Simulation summary

compound & case & theory & remark & apparent activation energy relative to the gas-phase reactant [eV] \\
\hline
reaction Ru(hfac)2(CO)2* → Ru(CF3C(O)CC(CF3)O)(hfac)(CO)2* + H* on Ru(0001) precovered with 5.0 O per nm² & 1.59 nm² cell, hfac: hexafluoroacetylacetonate & r²SCAN+rVV10//rev-vdW-DF2 & the same calculation in rev-vdW-DF2 missed its lab check on clean surfaces' barriers; the barrier may be too high, as the path starts above the reactants' lowest state; any barrier to entering the layer is left out & -1.89 \\
reaction AlH3(N(CH3)3)* → AlH2(N(CH3)3)* + H* on Mo(110) precovered with 2.3 acac per nm² & 1.75 nm² cell, acac: acetylacetonate & optB88-vdW//rev-vdW-DF2 & the same calculation in rev-vdW-DF2 missed its lab check on clean surfaces' barriers; the layer has a lower arrangement that the search missed & -2.61 \\